Simulation summary

triclinic Mg3ZnCd2S4Se2 (P1, No. 1); hybrid DFT (HSE06); ΔE_mix vs. Cmc21 Mg2CdS2Se and Cmc21 Zn2CdS2Se 2.517 meV per atom